First-principles data

[HISS] AgAl3CuPt in Pmm2, Zn_Cu defect, 1 in 4: average DOS within approximately ±0.4 eV of the Fermi level = 0.335 states/eV per atom
[optPBE-vdW] Al5NiPdSr (010) surface in Imm2, 10.8 Å film: average DOS within approximately ±0.2 eV of the Fermi level = 0.530 states/eV per atom
[PBEsol] LaP2Rh2 in Fmmm, As_P defect (4-fold site), 1 in 12: average DOS within approximately ±0.4 eV of the Fermi level = 0.405 states/eV per atom
[r2SCAN] HNSr (001) surface in Cmcm, 13.6 Å film: surface energy γ = 0.37 J m⁻²
[r²SCAN+D3(BJ)-ATM] Bi2Sb4Se4Te5 in P1, Vac_Te× defect (site 2 of 5), 30-atom cell, from the pure elements (remark: doubtful: it includes the strain energy of another functional's geometry): formation energy = 1.71 eV
[r2SCAN] CrO4Y in I41/amd: average DOS within approximately ±0.4 eV of the Fermi level = 0.369 states/eV per atom, spin polarization near the Fermi level = 99.96 %, largest atomic spin magnetic moment = 1.023 μ_B
[PBEsol] Pt2RhSc in P4/mmm, W_Sc defect, 1 in 8: average DOS within approximately ±0.4 eV of the Fermi level = 0.696 states/eV per atom
[rev-vdW-DF2] Se3Sn4Te5Zn4 in Cmm2: index of refraction n for 193 nm light = 1.298, imaginary refractive index (193 nm) = 2.071